Simulation summary

Task: estimate the r2SCAN+rVV10 result for a wurtzite Al₀.₆₇Sc₀.₃₃N(0001) capacitor with short-circuited Mo(110) electrodes (8 cation planes thick, ordered alloy with zigzag chains of the rarer cation, bcc Mo strained to fit the film, single domain, with 1/3 O added for each outermost cation at its top interface, polarized toward the top interface, planes counted from the interface that the polarization points away from) (remark: not checked against measurements; an interface reacted).
Answer: mean Bader charge per cation in cation plane 7 2.23 e and mean Bader charge per cation in cation plane 8 2.06 e

Task: estimate the r2SCAN+rVV10 result for wurtzite AlN(0001) sandwiched between short-circuited Ru(0001) electrodes (16 cation planes thick, hcp Ru strained to fit the film, abrupt single-domain model, planes counted from the interface that the polarization points away from) (remark: not checked against measurements).
Answer: mean Bader charge per cation in cation plane 7 2.40 e, mean Bader charge per cation in cation plane 8 2.40 e, mean Bader charge per cation in cation plane 9 2.40 e, mean Bader charge per cation in cation plane 10 2.40 e, mean Bader charge per cation in cation plane 11 2.40 e and mean Bader charge per cation in cation plane 12 2.40 e

Task: estimate the r2SCAN+rVV10 result for a wurtzite Al₀.₆₇Sc₀.₃₃N(0001) capacitor with short-circuited Pt(111) electrodes (8 cation planes thick, ordered alloy with zigzag chains of the rarer cation, fcc Pt strained to fit the film, abrupt single-domain model, with Nb in place of the metal of the electrode's first plane at its top interface, polarized away from the top interface, planes counted from the interface that the polarization points away from) (remark: not checked against measurements; an electrode reconstructed).
Answer: mean Bader charge per cation in cation plane 7 2.23 e and mean Bader charge per cation in cation plane 8 2.18 e

Task: estimate the r2SCAN+rVV10 result for a shorted capacitor of wurtzite ZnO (0001) between Zr(0001) electrodes (8 cation planes thick, hcp Zr strained to fit the film, single domain, planes counted from the interface that the polarization points away from) (remark: not checked against measurements; an interface reacted).
Answer: mean Bader charge per cation in cation plane 7 0.84 e and mean Bader charge per cation in cation plane 8 -0.45 e

Task: estimate the r2SCAN+rVV10 result for a shorted capacitor of polar (Pca21) HfO2 (001) between Ti-ended TiN(111) electrodes (8 cation planes thick, rock-salt TiN strained to fit the film, abrupt single-domain model, polarization counted from cubic fluorite, with 1/2 O removed for each outermost cation at its top interface, polarized away from the top interface, planes counted from the interface that the polarization points away from) (remark: not checked against measurements).
Answer: mean Bader charge per cation in cation plane 7 2.64 e and mean Bader charge per cation in cation plane 8 1.89 e

Q: What does r2SCAN+rVV10 give for a wurtzite Al₀.₆₇Sc₀.₃₃N(0001) film sandwiched between Ti-terminated TiN(111) electrodes under short-circuit conditions (8 cation planes thick, ordered alloy with zigzag chains of the rarer cation, rock-salt TiN strained to fit the film, abrupt single-domain model, with Sc in place of all the outermost cations at its top interface, polarized away from the top interface, planes counted from the interface that the polarization points away from) (remark: not checked against measurements; the electrode is strained by up to 5.6%)?
A: The mean Bader charge per cation in cation plane 7 is 2.22 e and the mean Bader charge per cation in cation plane 8 is 1.71 e.